Calculated properties

At the r²SCAN on HSE06 geometries level, the C–Be complex (C_{N}–Be_{B}) in c-BN (charge -1, spin 1/2, about C3v symmetry, nucleus: B with 1 C at 1.55 Å and 3 N at 1.57 to 1.59 Å, 1.55 Å from the atom with the most spin, mean of 3 alike) (remark: in a test radical the isotropic part was over 25% off the all-electron value) shows a ¹¹B Fermi contact term A_iso of -17.4 MHz and an A_dip(¹¹B) (A∥ = A_iso + 2A_dip) of 2.99 MHz.
At the PBEsol on HSE06 geometries level, the Zr–B complex (Zr_{Al}–B_{Al}) in AlN (charge -1, spin 1, about Cs symmetry, nucleus: B with 3 N at 1.45 to 1.54 Å, part of the defect, 2.98 Å from the atom with the most spin) (remark: sensitive to the k-mesh) shows a ¹¹B Fermi contact term A_iso of 23.5 MHz, an A_dip(¹¹B) (A∥ = A_iso + 2A_dip) of 1.41 MHz, a CQ(¹¹B) of 3.25 MHz and a site spin magnetisation (Voronoi-cell integration) of 0.023 electrons.